[HISS] orthorhombic cesium lead tribromide: theoretical band gap by HISS = 2.85 eV, theoretical excess of the least direct gap over the band gap by HISS = 0.00 eV